Computed values

| Formula | Symmetry | Method | Remark | ΔH_f [eV per atom] |
|---|---|---|---|---|
| TiInSi | Cmcm, orthorhombic | DFT-HSE06 | - | -0.26 |
| Ag₂MnSbS₄ | I4̄2m, tetragonal | MACE-MPA-0 (machine-learned potential) | - | -0.23 |
| TiNbSb | I4/mmm, tetragonal | rev-vdW-DF2 | - | -0.32 |
| PdAuIn₄ | P4/mmm, tetragonal | DFT-HSE06 | doubtful: it includes the strain energy of another functional's geometry | -0.41 |
| Al3BN2As2 | P3m1 | MACE-MPA-0 (machine-learned potential) | - | -0.61 |
| Zr₂SiPTe₂ | P4̄m2, tetragonal | DFT (LDA) | doubtful: it includes the strain energy of another functional's geometry | -0.98 |
| HfZrSi | P4/nmm | N12 | - | -0.79 |
| RbLiMgS₂ | I4̄m2, tetragonal | LAK | - | -1.61 |
| ReTe2 | P-6m2 | rVV10 | - | 0.28 |
| ZrAuZn₂ | F4̄3m, cubic | rSCAN | doubtful: it includes the strain energy of another functional's geometry | -0.37 |
| BaSeCl | Immm, orthorhombic | DFT-r2SCAN | - | -2.28 |
| Cu₂NiSiS₃Te | Cm, monoclinic | DFT-r2SCAN | - | -0.42 |
| La₂RuPtSi₆ | Amm2, orthorhombic | DFT-PBEsol | - | -0.86 |
| stannite-type CuZn₂InS₄ | - | DFT-r2SCAN | - | -0.82 |
| Sc₄AsP₂Te | Cmmm, orthorhombic | r²SCAN+SOC | - | -1.58 |
| CuInAl₄O₈ | F4̄3m, cubic | PBEsol+D3(BJ) | doubtful: it includes the strain energy of another functional's geometry | -2.49 |
| IrRuPt2O8 | Immm | DFT-PBEsol | doubtful | -0.77 |
| LaYCu₂O₆ | R32, rhombohedral | WC | - | -2.04 |
| TaNbRh₂In | Cmcm, orthorhombic | r²SCAN+rVV10 | doubtful: it includes the strain energy of another functional's geometry | -0.43 |
| NaAuF₂ | P6₃/mmc, hexagonal | DFT-PBEsol | - | -1.43 |
| Mo₆BGe₂ | P3̄1m, trigonal | DFT-r2SCAN | - | 0.23 |
| ordered In₀.₇₅Al₀.₂₅As₀.₅Sb₀.₅ | Pmm2, orthorhombic | r²SCAN+SOC | - | -0.32 |
| LaIBr₂ | Cmc2₁, orthorhombic | rVV10 | - | -2.20 |
| NbAg₂Au | I4/mmm, tetragonal | optB88-vdW | doubtful: it includes the strain energy of another functional's geometry | 0.26 |
| Pb₂CdSnTe₄ | R3m, rhombohedral | DFT-PBEsol | - | -0.32 |
| Y₄CS₃ | I4/mmm, tetragonal | N12 | - | -1.53 |
| Sc₂AsTe | R3̄m, rhombohedral | MACE-MPA-0 (machine-learned potential) | - | -1.32 |
| ScWN₃ | Ama2, orthorhombic | DFT (LDA) | doubtful: it includes the strain energy of another functional's geometry | -1.21 |
| NaBa₄B₃N₆ | Im3̄m, cubic | rVV10 | - | -1.13 |
| ordered WGe₀.₅Si₁.₅ | Amm2, orthorhombic | DFT (LDA) | doubtful: it includes the strain energy of another functional's geometry | -0.31 |
| V₂CP MAX phase | - | LAK | - | -0.72 |
| ZnSnPAs | R3m, rhombohedral | DFT-HSE06 | - | -0.23 |